Zn2SeTe (space group R3m), +1.2% biaxial strain in the (0001) plane
functional: DFT (PBEsol)
remark: doubtful
mean in-plane normal stress in the tension-positive convention: 1.283 GPa